Simulation summary

Task: estimate the PBE+D3(BJ) result for GaSb3Se3Te3 [Cm].
Answer: mean distance from the Ga site to its 5 nearest neighbours 2.936 Å

Task: estimate the PBE+D3(BJ) result for monoclinic GaSbS3 [C2/m, no. 12].
Answer: mean distance from the Ga site to its 5 nearest neighbours 2.423 Å

Q: What does DFT (PBEsol) give for monoclinic Ga2Si2O7 [C2/c, no. 15]?
A: The mean distance from the Ga site to its 5 nearest neighbours is 1.922 Å.